Simulation summary

compound; space group; theory; result
YCe2Rb3S6; C2/m, #12; HSE06; calculated band gap 2.95 eV
SnSr2N; Cmcm, #63; r2SCAN+rVV10; "reflectance (450 nm) 36 %; reflectance (550 nm) 42 %; reflectance (633 nm) 46 %; reflectance (650 nm) 47 %"
SnBiAcO6; P-31c, #163; r²SCAN; "mean Bader charge (Bi) 2.60 e; mean Bader charge (Ac) 2.43 e; mean Bader charge (Sn) 2.55 e; mean Bader charge (O) -1.26 e"
NaCaPuCl6; P-31c; r2SCAN+rVV10 shifted to the HSE06 gap; "refractive index at long wavelengths 1.65; electronic permittivity 2.72; refractive index at 589 nm 1.67; birefringence at long wavelengths 0.035; birefringence at 589 nm 0.038; Abbe number 53"